formula	system	functional	remark	shortest bond length Al-Ru [Å]	longest bond length Al-Ru [Å]	shortest bond length Al-Al [Å]	longest bond length Al-Al [Å]	bond length Al-B (to the adsorbate) [Å]
clean RuAl(110) surface	surface Al atom (bonded to 6 Ru and 4 Al, and to B of the adsorbate; level with the adsorbate-free surface's top heavy atom) beside intact adsorbed BH3, areal coverage of 1.00 per square nanometer	r²SCAN+rVV10	partly dissociated, with a bond stretched by over 18%	2.55	2.60	2.92	2.98	2.42